Simulation summary

| crystal | symmetry | system | theory | result | experiment |
|---|---|---|---|---|---|
| α-quartz SiO2 | P3221 | - | DFT (r2SCAN) | lattice constant a 4.925 Å; lattice constant c 5.422 Å | a = 4.913, c = 5.405 Å (quartz, 298 K) |
| HfSeTe | #156 | P(Se), 1/9 substitution | PBE+D3(BJ) | lattice constant a 3.782 Å; lattice constant c 6.366 Å; mean distance from the doped site to its 3 nearest neighbours 2.514 Å; change in volume per atom -0.620 % | - |